Simulation summary

PBEsol ΔSCF on r2SCAN+rVV10 geometries predicts that a Cl atom (bonded to Ti, and to Hf of the surface) of intact adsorbed TiCl4 on am-HfO₂ with a surface F concentration of 6.7 at./nm² (at a coverage of 0.84/nm²) (remark: its lab check passed, but had no case like this; one small patch, and a learned potential made the glass; the surface is metastable, as it has a lower form; a bond of the surface opens) has a Cl 2p3/2 binding energy (referenced to the vacuum level of the adsorbate-free surface, calibrated to one measured line) of 204.30 eV.